Calculated properties

Crystal	Space group	Case	Method	Remark	ΔE relative to P42/mnm [meV atom⁻¹]
VS2	Pnnm	-	DFT-LDA	doubtful: it includes the strain energy of another functional's geometry	-39.73
NiBr2	P-3m1	started as octahedral (1T)	DFT-LDA	doubtful: it includes the strain energy of another functional's geometry	-1.99